At the transition-state theory on HSE06-D3(BJ)//r²SCAN+rVV10 level, MoOCl4 adsorbed on (101)-oriented α-cristobalite SiO2 capped with 4.9 Cl atoms per nm² of surface (in-plane cell area 1.63 nm²) (remark: not checked against measurements) shows a log10 of the rate constant of molecular desorption in s⁻¹ (150 °C) of 11.0, a log10 of the rate constant of molecular desorption in s⁻¹ (250 °C) of 12.1 and a log10 of the rate constant of molecular desorption in s⁻¹ (350 °C) of 12.8.
At the transition-state theory on r²SCAN+rVV10 level, tetraisopropoxohafnium adsorbed on H-terminated Si(100)-(2×1), one H per surface dimer atom (in-plane cell area 2.36 nm²) (remark: not checked against measurements) shows a log10 of the rate constant of molecular desorption in s⁻¹ (150 °C) of 11.6.
At the transition-state theory on HSE06-D3(BJ)//r²SCAN+rVV10 level, HfCl4 adsorbed on a full inhibitor layer of pivalic acid (bound by tBuCOOH + OH* → C5H9O2* + H2O; 3.3 per nm²) on amorphous HfO2 with 6.7 OH per nm² (1.19 nm² cell) (remark: not checked against measurements; it binds more strongly between the inhibitors; one patch of a glass that a learned potential made; rates may be too high at low temperature; with estimated vibrations) shows a log10 of the rate constant of molecular desorption in s⁻¹ (150 °C) of 11.2, a log10 of the rate constant of molecular desorption in s⁻¹ (250 °C) of 12.3 and a log10 of the rate constant of molecular desorption in s⁻¹ (350 °C) of 12.9.
According to transition-state theory on rev-vdW-DF2//r²SCAN+rVV10, Mo(CO)6 adsorbed on a full inhibitor layer of trimethoxy(phenyl)silane (bound by SiPh(OMe)3 + H* → SiC8H11O2* + CH4O; 1.8 per nm²) on amorphous Al2O3 with 7.2 OH per nm² (1.11 nm² cell) (remark: not checked against measurements; one patch of a glass that a learned potential made; the slab has a lower form; with estimated vibrations) has a log10 of the rate constant of molecular desorption in s⁻¹ (150 °C) of 12.5.
According to transition-state theory on rev-vdW-DF2//r²SCAN+rVV10, bis(acetylacetonato)dicarbonylruthenium adsorbed on a full inhibitor layer of acetylacetone (enol) (bound by Hacac → C5H7O2* + ½ H2; 2.5 per nm²) on clean (0001) surface of ruthenium (in-plane cell area 1.57 nm²) (remark: not checked against measurements; the adsorbed precursor has a lower state, perhaps behind a barrier; the inhibitors move aside, over an unknown barrier; with estimated vibrations) has a log10 of the rate constant of molecular desorption in s⁻¹ (150 °C) of 11.3.
According to transition-state theory on optB88-vdW//r²SCAN+rVV10, H2 adsorbed on amorphous Si3N4 with 4.3 NH2 and 4.3 NH per nm², carrying the product of N-H* + MoO2(acac)2 → N-MoO2(acac)* + Hacac (in-plane cell area 2.33 nm²) (remark: not checked against measurements; one patch of a glass that a learned potential made; the precursor's own reaction is doubtful; the reference surface relaxed to a lower form; the slab has a lower form) has a log10 of the rate constant of molecular desorption in s⁻¹ (150 °C) of 12.5, a log10 of the rate constant of molecular desorption in s⁻¹ (250 °C) of 12.5, a log10 of the rate constant of molecular desorption in s⁻¹ (350 °C) of 12.5 and a log10 of the rate constant of molecular desorption in s⁻¹ (450 °C) of 12.4.
At the transition-state theory on HSE06-D3(BJ)//r²SCAN+rVV10 level, SiHCl3 adsorbed on H-terminated Ge(100)-(2×1), one H per surface dimer atom (in-plane cell area 1.28 nm²) (remark: not checked against measurements) shows a log10 of the rate constant of molecular desorption in s⁻¹ (150 °C) of 11.8 and a log10 of the rate constant of molecular desorption in s⁻¹ (250 °C) of 12.6.
According to transition-state theory on optB88-vdW//r²SCAN+rVV10, tetrakis(dimethylamido)hafnium adsorbed on a full inhibitor layer of butanethiol (bound by BuSH → C4H9S* + ½ H2; 5.9 per nm²), less one molecule per cell, on clean (100) surface of copper (in-plane cell area 1.01 nm²) (remark: not checked against measurements; the reference layer relaxed to a lower form; with estimated vibrations) has a log10 of the rate constant of molecular desorption in s⁻¹ (150 °C) of 9.2, a log10 of the rate constant of molecular desorption in s⁻¹ (250 °C) of 11.1 and a log10 of the rate constant of molecular desorption in s⁻¹ (350 °C) of 12.4.
At the transition-state theory on optB88-vdW//r²SCAN+rVV10 level, HfI4 adsorbed on a full inhibitor layer of butanethiol (bound by BuSH → C4H9S* + ½ H2; 6.1 per nm²) on clean (110) surface of tungsten (in-plane cell area 1.48 nm²) (remark: not checked against measurements; with estimated vibrations) shows a log10 of the rate constant of molecular desorption in s⁻¹ (150 °C) of 12.2.
According to transition-state theory on rev-vdW-DF2//r²SCAN+rVV10, tetrakis(dimethylamido)hafnium adsorbed on a full inhibitor layer of bis(dimethylamino)dimethylsilane (bound by SiMe2(NMe2)2 + H* → SiC4H12N* + C2H7N; 2.8 per nm²), less one molecule per cell, on wurtzite CoO(0001) with 5.7 bridging OH per nm² (a model of cobalt's native oxide) (1.40 nm² cell) (remark: not checked against measurements; this method nearly closes the oxide's gap; with estimated vibrations) has a log10 of the rate constant of molecular desorption in s⁻¹ (150 °C) of 12.0.
At the transition-state theory on optB88-vdW//r²SCAN+rVV10 level, bis(ethylcyclopentadienyl)ruthenium adsorbed on a full inhibitor layer of butylsilane (bound by SiH3(nBu) → SiC4H11* + ½ H2; 5.6 per nm²), less one molecule per cell, on clean TiN(100) surface (in-plane cell area 1.78 nm²) (remark: not checked against measurements; with estimated vibrations) shows a log10 of the rate constant of molecular desorption in s⁻¹ (150 °C) of 9.6, a log10 of the rate constant of molecular desorption in s⁻¹ (250 °C) of 11.3 and a log10 of the rate constant of molecular desorption in s⁻¹ (350 °C) of 12.4.
At the transition-state theory on r²SCAN+rVV10 level, H2 adsorbed on amorphous Ta2O5 with 4.7 OH per nm², carrying the product of O-H* + RuCpEt(CO)2 → O-Ru(C5H5)(CO)2* + C2H6 (1.27 nm² cell) (remark: not checked against measurements; one patch of a glass that a learned potential made; the slab has a lower form) shows a log10 of the rate constant of molecular desorption in s⁻¹ (450 °C) of 13.1.